With RPBE on r²SCAN+rVV10 geometries, we obtain for a shorted FeCAP made of (001)-oriented Pca21 Hf0.5Zr0.5O2 and (111)-oriented, titanium-terminated TiN electrodes (8 cation planes thick, ordered alloy, at -2% biaxial strain, rock-salt TiN strained to fit the film, abrupt single-domain model, polarization counted from cubic fluorite) (remark: the same calculation in HSE06 missed its lab check) an electron SBH at the interface on the tail side of the polarization vector of 0.89 eV, an electron barrier height for polarization directed toward the interface of 0.53 eV, a p-type Schottky barrier with polarisation pointing away from the interface of 3.28 eV and an E_F − E_V at the interface that the polarisation points towards of 3.64 eV.
Calculations on a surface Ga atom (bonded to 4 O, and to N of the adsorbate; 1.1 Å below the adsorbate-free surface's top heavy atom) beside the adsorbed product of the step O-In(NMe2)2* + H2O → O-In(NMe2)(OH)* + HNMe2 (earlier: In(NMe2)3 monomer binds at O-H and loses NMe2 as HNMe2) on a-InGaZnO4 with OH coverage of 6.9 nm⁻² (surface concentration Γ = 0.86 nm⁻²) with r²SCAN ΔSCF on r²SCAN+rVV10 geometries (remark: its lab check passed, but had no case like this; one small patch, and a learned potential made the glass; the surface is metastable, as it has a lower form; the product may have lower forms) yield a ΔE_B(Ga 2p3/2) relative to the substrate line of 0.15 eV, a Ga 2p3/2 BE shift from the substrate line (initial-state part only) of -0.09 eV and a final-state contribution to the Ga 2p3/2 core-level shift relative to the substrate peak of 0.24 eV.
Calculations on gaseous AlMe2(acac)⁺ (doublet, cation of: (acetylacetonato)dimethylaluminium) with ωB97X-D3(BJ) yield a shortest central atom–ligand distance d(Al–C) of 1.928 Å, a maximum centre-to-ligand Al–C distance of 2.250 Å, a central atom–ligand distance d(Al–O) of 1.766 Å, a bond angle ∠(C–Al–C) of 99 deg, a smallest C–Al–O bond angle of 102 deg and a maximum C–Al–O valence angle of 125 deg.
Experiment gives SnAs (Fm-3m) a = 5.681 Å (NaCl type). Calculations on rocksalt tin monoarsenide with RPBE yield a cell parameter a of 5.854 Å.
With r²SCAN+rVV10, we obtain for a free-standing rutile (P42/mnm) TiO2(100) slab with 6 cation layers (cell: 2×2, cell area: 54 Å², H2O uptake: 1 per face per cell) (remark: not checked against measurements) a tensile surface stress along the 5.90 Å in-plane lattice vector (compression negative) of 1.38 N/m, a surface stress component perpendicular to the 5.90 Å axis (positive in tension) of -1.02 N/m and an absolute off-diagonal component of the surface stress tensor, with one axis along the 5.90 Å cell edge of 0.00 N/m.
With HSE06-D3(BJ)//r²SCAN+rVV10, we obtain for the reaction O-H* + HfI4 → O-HfI3* + HI (first ligand exchange) on monoclinic HfO2(-111) with hydroxyl coverages of 2.3 OH/nm² (terminal) and 2.3 OH/nm² (bridging) (in-plane supercell area 1.31 nm²) (remark: not checked against measurements; other bonds change too) an adsorption energy before reaction (negative if bound) of -3.57 eV.
With CCSD(T)-corrected RPA+rSE//r²SCAN+rVV10, we obtain for the CO adsorption complex on OH-covered amorphous SiO2, with 4.1 OH groups/nm² (coverage 0.69 × 10¹⁴ cm⁻², molecular state) (remark: this method missed its lab check; one small patch, and a learned potential made the glass; the surface is metastable, as it has a lower form) an E_ad (negative values indicate attraction to the surface) of -0.28 eV.
With r²SCAN+rVV10, we obtain for a single Rh adatom on bare β-Si3N4(0001) (remark: the surface is metastable, as it has a lower form) a minimum adatom–N distance in the ground-state adsorption geometry of 2.05 Å, an adatom height at the lowest-energy site, relative to the outermost atom of the clean surface of 0.30 Å, a net atomic charge from Bader analysis at the most stable site of 0.24 e and a size of the adatom's Hirshfeld spin moment at its lowest-energy binding site of 0.88 μ_B.
With r²SCAN on HSE06 geometries, we obtain for a pair made of silicon-site phosphorus and an interstitial hydrogen atom in zincblende Si0.5Ge0.5 (an ordered alloy, charge +1, spin 1/2, about C3v symmetry, nucleus: Si with 4 Ge at 2.39 to 2.40 Å, 5.79 Å from the atom with the most spin, mean of 3 alike) (remark: this charge is never the stable one) an integrated spin magnetization in the atom's Voronoi volume of 0.022 electrons.
Calculations on the reaction MoCp2Cl* + Al(CH3)3Cl* → Mo(CH3)Cp2Cl* + Al(CH3)2Cl* on Mo(110) with r²SCAN+rVV10//rev-vdW-DF2 (remark: the same calculation in rev-vdW-DF2 missed its lab check; a pose with a barely broken bond is lower; close to its periodic image, so may depend on the cell's size; the barrier may be far too high, as the path may not begin at the reactant's lowest pose; only an estimate, as no saddle converged) yield an E_TS − E_IS, with the reactants adsorbed separately as the initial state of 2.20 eV.
Calculations on a neutral Ca atom interacting with a neutral W atom in vacuum (lowest-lying state found, measured from the free-atom dissociation limit) with scalar-relativistic Hartree-Fock (remark: not checked against measurements) yield an interaction potential at an internuclear distance of 0.3 Å of 8439.8 eV, an interaction potential at an internuclear distance of 0.35 Å of 5636.1 eV, an interaction potential at an internuclear distance of 0.4 Å of 3870.8 eV, an interaction potential at an internuclear distance of 0.45 Å of 2708.6 eV, an interaction potential at an internuclear distance of 0.5 Å of 1942.6 eV and an interaction potential at an internuclear distance of 0.6 Å of 1073.1 eV.
Calculations on a neutral Ga atom interacting with a neutral Pb atom in vacuum (lowest-lying state found, measured from the free-atom dissociation limit) with scalar-relativistic ωB97M-V (remark: not checked against measurements; lacks spin-orbit coupling, which matters here) yield an interaction potential at an internuclear distance of 1.8 Å of 5.401 eV, an interaction potential at an internuclear distance of 2 Å of 1.482 eV, an interaction potential at an internuclear distance of 2.2 Å of -0.508 eV and an interaction potential at an internuclear distance of 2.4 Å of -1.425 eV.
Calculations on gaseous WO2Me (name: methyldioxotungsten) with r²SCAN-D4//ωB97X-D3(BJ) (remark: not checked against measurements) yield a vertical ionization potential of 9.12 eV, an ionization energy (adiabatic) of 8.58 eV, a vertical electron affinity (VEA) of 1.53 eV, an EA (adiabatic) of 1.70 eV and a vertical detachment energy (VDE) of the anion of 1.99 eV.
Calculations on the gas-phase dissociative ionization e⁻ + Pd(allyl)2 → Pd(allyl) + allyl⁺ + 2 e⁻ with PBE0-D3(BJ)//ωB97X-D3(BJ) (remark: not checked against measurements) yield a thermodynamic energy threshold E_thr at 0 K of 11.11 eV.
Calculations on a single Cl-for-Si substitution in the terminating Ni/Si plane of NiSi(111) (c > a > b cell setting) with BEEF-vdW on rescaled rev-vdW-DF2 geometries (remark: the same calculation in rev-vdW-DF2 missed its lab check on pure metals; metastable, as the impurity lies lower away from the site) yield a formation energy of substitutional Cl on the Si site relative to HCl(g) − 1/2 H2(g) and Si(s) of 0.29 eV and a ΔE_seg (this site minus the equivalent site at 4.9 Å depth) of -2.85 eV.
Calculations on the reaction HfCpCl3 → Hf(C5H5)Cl2* + Cl* (HfCpCl3 = trichloro(cyclopentadienyl)hafnium) at a full inhibitor layer of acetylacetone (enol) (bound by Hacac → C5H7O2* + ½ H2; 2.7 per nm²), less one molecule per cell, on bare Cu(111) (1.48 nm² cell) with rev-vdW-DF2//r²SCAN+rVV10 (remark: not checked against measurements; the inhibitors move aside, over an unknown barrier) yield a saddle-point energy relative to the isolated reactants of -0.58 eV, an energy barrier with respect to the adsorbed state of 0.09 eV, a ΔE_TS = E_TS(with inhibitor) − E_TS(without inhibitor), best site on each surface of 0.00 eV and an energy of the adsorbed products relative to the separated reactants of -0.72 eV.